According to r²SCAN0, LuCs3Br6 in R-3 has a computed bandgap of 6.56 eV.

According to r²SCAN+rVV10, Mn3Cl8 in R-3m has an E_form of -1.32 eV per atom.

At the PBEsol level, Cd2Mg2BaTe5 in P-4m2 shows an E_form of -0.80 eV per atom.

At the r²SCAN+rVV10 level, Hg3Bi2S2Cl8 in C2/m shows a magnetic moment of 0.00 μ_B/atom.

According to HSE06, TlCsCl2 in Fm-3m has a computed Eg^dir of 5.21 eV.

At the r2SCAN level, MnNaK2H5 in I4/mcm shows a D_calc of 1.73 g/cm^3 and an E_coh per atom of 2.14 eV per atom.

At the PBE level, ScNiB4 in Cmmm shows a shear modulus G of 146 GPa and a modulus of elasticity in tension of 355 GPa.

According to r²SCAN+U+rVV10, titanium(III) chloride in C2/c (remark: the magnetic order is undecided) has a magnetic moment of 0.00 μ_B/atom.

At the r2SCAN level, post-perovskite calcium iridate (spin-unpolarized) shows a D_calc of 8.27 g/cm^3, an E_coh per atom of 5.43 eV per atom and a density of states at the Fermi level of 0.70 per eV per atom.

According to r²SCAN+U, CoK2Br4 in P21/m (remark: the magnetic order is undecided) has a largest atomic magnetic moment of 2.60 μB, a μ0M of 0.00 T and an E(lowest non-FM order) − E(FM) of 0.0 meV per magnetic atom.

At the DD-RSH-CAM with spin-orbit coupling level, BiLi6H2I in P63/mmc shows a computed difference between the lowest direct and fundamental band gaps (E_dir − Eg) in DD-RSH-CAM of 0.16 eV.

At the r2SCAN level, Y4Zn2Bi3 in P63/mmc shows a magnetic moment of 0.09 μ_B/atom.